Formula & Space group & Case & Functional & Bader charge on F for defect charge state q = +1 [e] & Bader charge on F for defect charge state q = -1 [e] \\
\hline
Mg3CdTe4 & P-43m & fluorine interstitial defect, alloy with an ordered atomic arrangement & r2SCAN+rVV10 & -0.94 & -0.99 \\